First-principles data

r2SCAN meta-GGA run on BaPt2Ge2 [No. 12] finished: E_form = -0.83 eV atom⁻¹